DFT results

hafnia (Pca2_1, no. 29), Sr atom occupying a Hf lattice site adjacent to a C atom occupying an O lattice site, ground-state structure at each charge state q by DFT-HSE06 (remark: the supercell may bias an open shell's anisotropy; not checked against measurements) => biaxial strain coefficient of the formation energy ((001) plane, tensile strain positive) in charge state -1, Fermi energy at the valence-band maximum -243 meV/%, dE_f/dε (uniaxial stress ∥ [100], tensile ε > 0, q = -1, EF = E_VBM) -79 meV/%